crystal; symmetry; system; functional; remark; result
Cl occupying the oxygen site in amorphous 1:3:6 In-Ga-Zn oxide; -; nearest neighbors of the original O atom: Ga (1.85 Å), Zn (1.96 Å), Zn (2.05 Å), In (2.63 Å), E_F = E_C, vs. ½Cl2 and ½O2; HSE06 (relaxed in HSE06); "a learned potential made the glass; not checked against measurements; one site in one model"; "defect formation energy, q = +1 1.92 eV; defect formation energy, q = -1 3.21 eV"
orthorhombic titanium disilicide (TiSi2); Fddd; Mn_Si; optB86b-vdW on r2SCAN geometries; -; Mn site moment, m(Mn) 2.67 μ_B
an isolated pair of neutral O and Pd atoms; -; lowest electronic state found, classical scattering by the repulsive part of the potential, by centre-of-mass energy; scalar-relativistic CCSD(T); not checked against measurements; "transport cross section at 100 eV 2.63 Å²; transport cross section at 300 eV 1.59 Å²; transport cross section at 1000 eV 0.827 Å²"
NiAs-type nickel bismuthide; P6_3/mmc; -; r2SCAN + spin-orbit coupling; not checked against measurements; "resistivity–mean free path product for transport along a, constant-λ approximation 9.41 ×10⁻¹⁶ Ω m²; ρ₀λ product along c (constant mean free path approximation) 11.6 ×10⁻¹⁶ Ω m²; (ρ₀λ)_avg, average over transport directions, constant mean free path 10.1 ×10⁻¹⁶ Ω m²"